Computed values

At the r2SCAN meta-GGA level, BeMg₅N₄ (Pm, No. 6) shows an E_form of -0.88 eV/atom.

At the r2SCAN+rVV10 level, Zn₅Ni₃Sr (Cmcm, No. 63) (ISPIN = 1) shows an E_form of -0.13 eV/atom.

In the lab, In2Au (Fm-3m) shows a formation enthalpy of -18 kcal/mol (298.15 K). According to r2SCAN meta-GGA, In₂Au (R3̄m, No. 166) has an E_form of -0.17 eV/atom.

At the r2SCAN+rVV10 level, BiSr₃O₃Cl₃ (Pnma, No. 62) shows an E_form of -2.69 eV/atom.

At the r2SCAN meta-GGA level, Ti4Mo2HgSb (Pmmm) shows an E_form of -0.14 eV/atom.

At the r2SCAN+rVV10 level, ScPbCsSe₃ (Cmcm, No. 63) shows an E_form of -1.36 eV/atom.

At the DFT (PBE) level, GaRbTe₂ (I4/mcm, No. 140) shows an E_form of -0.69 eV/atom.

According to r2SCAN+rVV10, thortveitite-type Mg₂As₂O₇ (C2/m, No. 12) has an E_form of -2.09 eV/atom.

At the r2SCAN+U level, NiTeO₃·H₂O (Cmc2₁, No. 36) shows an E_form of -1.15 eV/atom.

According to r2SCAN meta-GGA, MnGdB₄ (Cmmm, No. 65) has an E_form of -0.61 eV/atom.

At the r2SCAN meta-GGA level, MgZn2Se3 (I-4m2) shows an E_form of -1.04 eV/atom.

According to r2SCAN meta-GGA, CsC₂N₃ (R3, No. 146) has an E_form of -0.21 eV/atom.

According to r2SCAN meta-GGA, MgGeB₂O₆ (P312, No. 149) has an E_form of -2.38 eV/atom.

According to r2SCAN+U, CrAl₂O₄ (I4₁/amd, No. 141) has an E_form of -2.84 eV/atom.

According to r2SCAN meta-GGA, Ba2CrTaO6 (Fm-3m) has an E_form of -3.12 eV/atom.

According to DFT (PBE), MnRbO₄ (I4₁/a, No. 88) has an E_form of -1.56 eV/atom.

According to r2SCAN meta-GGA, Ag₄CuMg₄Gd (P4/m, No. 83) has an E_form of -0.15 eV/atom.

According to r2SCAN meta-GGA, Mn₂CuTlSe₃ (Cmme, No. 67) has an E_form of -0.62 eV/atom.

At the r2SCANh level, AlMgLiF₆ (P312, No. 149) shows an E_form of -3.76 eV/atom.

According to DFT (PBE), Al₃CsS₅ (P2₁, No. 4) has an E_form of -1.18 eV/atom.

At the HSE06 hybrid DFT level, LiMgN (F-43m) shows an E_form of -0.67 eV/atom.

According to r2SCANh, BeZnSe₂ (I4̄2d, No. 122) has an E_form of -0.93 eV/atom.

At the r2SCAN+rVV10 level, RhYTe (F4̄3m, No. 216) shows an E_form of -1.25 eV/atom.

According to DFT (PBE), Cu₂Pt₁₅Hf₃ (P4mm, No. 99) has an E_form of -0.67 eV/atom.

According to DFT (PBE), GaYBa₂Te₅ (Cmc2₁, No. 36) has an E_form of -1.32 eV/atom.

According to r2SCAN meta-GGA, V₂NaO₄ (Cmcm, No. 63) (ISPIN = 1) has an E_form of -2.42 eV/atom.

At the DFT (PBE) level, PrAsS (Pnma, No. 62) (ISPIN = 1) shows an E_form of -1.57 eV/atom.

According to vdW-DF-cx, Pd₄SbTe₇ (R3, No. 146) has an E_form of -0.32 eV/atom.

According to r2SCAN meta-GGA, CoNpB₄ (Pbam, No. 55) has an E_form of -0.53 eV/atom.

According to r2SCAN+rVV10, ZrH₂P₂O₆ (P3̄, No. 147) has an E_form of -2.33 eV/atom.

According to r2SCAN meta-GGA, SnZn₃Ir₅Mn (R3m, No. 160) has an E_form of -0.26 eV/atom.

According to r2SCAN meta-GGA, RbPF₆ (Pa3̄, No. 205) has an E_form of -3.03 eV/atom.